r2SCAN run on TiNiSi-type MnCoGe finished: absolute value of the spin polarization at E_F = 84 %
r2SCAN run on orthorhombic Gd2Mn2Ni5Cu3 [#63] finished: absolute value of the spin polarization at E_F = 34 %, energy of the lowest non-ferromagnetic order relative to the ferromagnetic state = -96 meV per magnetic atom